Simulation summary

compound, method, remark, electron barrier [eV], hole barrier [eV]
CsCl-type PrCd (100)/cubic NaCl (100) contact, r2SCAN+rVV10 with HSE06 band edges, this method failed a lab check: a barrier's change between two metals on one substrate; 4f levels left out, 0.720, 5.97